Calculated properties

In experiments on ZnMn3C (cubic, Pm-3m), the ordered moment is 1.6 μB (for Mn, ferromagnetic cubic phase, between 233 K and 380 K). According to PBEsol, ZnMn3C (Pm-3m, No. 221) (↑↓↑↓ spin stacking of (111) planes) has a largest spin moment on one atom of 1.476 μB.